## monoclinic ordered VSe0.75S1.25 (Cm, monoclinic)
MACE-MPA-0 (machine-learned potential) results
remark: doubtful: it includes the strain energy of another functional's geometry
energy of mixing from VSe2 and VS2 in the P-3m1 structure: 0.093 meV/atom